DFT results

At the DFT (PBE) level, Cu₃Al (space group Pmmn, no. 59) ((010) biaxial strain, ε = -0.5%) shows a computed energy gap of 0.00 eV. According to MACE-MPA-0 (machine-learned potential), Pb₂SnTiO₆ (space group R3m, no. 160) (remark: without LO-TO splitting) has a highest Γ-point phonon frequency of 720 cm⁻¹.